Calculated properties

Compound & Space group & System & Theory & Volume [Å³/atom] \\
\hline
cubic perovskite cesium cadmium fluoride & - & -1% isotropic strain within the (001) plane & DFT-PBEsol & 17.5 \\
CoRb$_3$Cs$_3$O$_4$ & P6$_3$mc, No. 186 & - & PBE+U & 25.2 \\